First-principles data

| compound | system | theory | remark | energy of the reaction-path end point relative to the neutral site and H₂ at infinite separation [eV] |
|---|---|---|---|---|
| near-interfacial regular Hf-O bond in model 2 of the amorphous HfO₂/SiO₂ stack, both layers being amorphous | 0.9 Å into the amorphous HfO2 from interface 1, total charge 0, reaction: among the atoms of Hf-O + H2, a step that breaks Hf-O and H-H and forms Hf-O, Hf-H, Hf-O and O-H | r²SCAN | one path at one site in one model; may include a change elsewhere in the stack; the end differs between HSE06 and r2SCAN; not checked against measurements | 1.71 |